Calculated properties

Calculations on rutile HfO₂ (initial structure: rutile) with PW91 (remark: doubtful: it includes the strain energy of another functional's geometry) yield a relative total energy (Pa3̄ phase taken as zero) of -119.3 meV atom⁻¹. With PBE, we obtain for CdI2-type NiTe₂ (remark: doubtful: it includes the strain energy of another functional's geometry) a relative total energy (Pa3̄ phase taken as zero) of -53.90 meV atom⁻¹. With MACE-MPA-0 (machine-learned potential), we obtain for RuO₂ [I4₁/amd] a relative total energy (Pa3̄ phase taken as zero) of 65.49 meV atom⁻¹. With MS2, we obtain for CuBr [P63/mmc] a relative total energy (Pa3̄ phase taken as zero) of -0.80 meV atom⁻¹. Calculations on MgO2 [R-3m] with revTPSS (remark: doubtful: it includes the strain energy of another functional's geometry) yield a relative total energy (Pa3̄ phase taken as zero) of 85.70 meV atom⁻¹. With rigid-ion Morse (force field), we obtain for rutile SnO2 [P42/mnm] a relative total energy (Pa3̄ phase taken as zero) of -131.0 meV atom⁻¹. Calculations on rock-salt AlAs with PW91 (remark: doubtful: it includes the strain energy of another functional's geometry) yield a relative total energy (Pa3̄ phase taken as zero) of 144.7 meV atom⁻¹. Calculations on PtBi₂ [P3̄m1] (initially P3̄m1) with rSCAN (remark: doubtful: it includes the strain energy of another functional's geometry) yield a relative total energy (Pa3̄ phase taken as zero) of 32.98 meV atom⁻¹.